DFT results

- tetragonal spinel LiZnNbO<sub>4</sub>, (1 1 0) face, outermost layer half a layer of Zn, subsurface Li<sub>2</sub>O<sub>2</sub>: DFT (r2SCAN) perpendicular relaxation of the outermost zinc atoms away from the slab's central plane -0.63 Å
- MoSbOF<sub>9</sub> in P2<sub>1</sub>/c, (0 0 1) face, outermost layer half a layer of F, subsurface half a layer of F and O: r2SCAN+rVV10 perpendicular relaxation of the outermost fluorine atoms away from the slab's central plane -0.04 Å
- Tb<sub>2</sub>Ni<sub>2</sub>Zn in Immm, (1 0 1) face, outermost layer half a layer of Zn, subsurface Tb: DFT (r2SCAN) perpendicular relaxation of the outermost zinc atoms away from the slab's central plane -0.27 Å
- ZrS in P4/nmm, (1 1 1) face, outermost layer S, subsurface Zr: DFT (r2SCAN) perpendicular relaxation of the outermost sulfur atoms away from the slab's central plane 0.10 Å
- hexagonal Ni<sub>3</sub>Sn, (0001) face, outermost layer Ni<sub>3</sub>Sn, subsurface Ni<sub>3</sub>Sn: DFT (r2SCAN) perpendicular relaxation of the outermost nickel atoms away from the slab's central plane -0.08 Å, perpendicular relaxation of the outermost tin atoms away from the slab's central plane 0.18 Å
- AgScSe<sub>2</sub> in P-3m1, (10-10) face, outermost layer Se, subsurface AgSc: DFT (r2SCAN) perpendicular relaxation of the outermost selenium atoms away from the slab's central plane -0.05 Å
- AgMo<sub>3</sub>O<sub>6</sub>(PO<sub>4</sub>)<sub>2</sub> in P2<sub>1</sub>/m, (1 0 -1) face, outermost layer O, subsurface MoO<sub>3</sub>: r2SCAN+U perpendicular relaxation of the outermost oxygen atoms away from the slab's central plane 0.87 Å
- FeSb<sub>2</sub> in Pnnm, (1 1 0) face, outermost layer Sb, subsurface Sb and 2 Fe: DFT (r2SCAN) perpendicular relaxation of the outermost antimony atoms away from the slab's central plane -0.34 Å
- SrGaSn in P63/mmc, (10-10) surface, ending in 0.5 Sr (out of 2 Sr) over Ga (out of GaSn), Sn (out of GaSn), 1.5 Sr (out of 2 Sr) and GaSn: DFT (r2SCAN) perpendicular relaxation of the outermost strontium atoms away from the slab's central plane -0.12 Å
- ZnGa<sub>2</sub>VO<sub>6</sub> in C2/c, (1 1 -1) face, outermost layer ZnO, subsurface Ga: r2SCAN+U perpendicular relaxation of the outermost oxygen atoms away from the slab's central plane -0.06 Å, perpendicular relaxation of the outermost zinc atoms away from the slab's central plane -0.43 Å
- chalcostibite CuSbS2 in Pnma, (010) surface, ending in CuSbS2 over CuSbS2: r2SCAN+rVV10 perpendicular relaxation of the outermost copper atoms away from the slab's central plane -0.73 Å, perpendicular relaxation of the outermost antimony atoms away from the slab's central plane -0.23 Å, perpendicular relaxation of the outermost sulfur atoms away from the slab's central plane 0.02 Å
- Nb2C in P-3m1, (0001) surface, ending in Nb over C: DFT (r2SCAN) perpendicular relaxation of the outermost niobium atoms away from the slab's central plane -0.03 Å